Compound  Space group  Case  Functional  Remark  Result
AuAl  P21/m  randomly placed Au atoms on Al sites, 6.0 per 100 lattice sites, or 12% of the Al sites, atoms at rest, averaged over directions  r2SCAN + Kubo-Greenwood on PBEsol geometries  not checked against measurements; the perfect host distorts too; a cell changed shape, which a film might not allow  ρ_res 27.4 micro-ohm cm; residual resistivity per unit defect concentration 4.6 μΩ cm per % of sites
Ru35Si65 in amorphous form  -  melt-quenched, static structure  r2SCAN + Kubo-Greenwood on PBEsol geometries  this method missed its lab check on glasses; the true value may be far higher, owing to localization; such Si-rich glasses come out far too low; a learned potential made the glass  residual dc resistivity 673 micro-ohm cm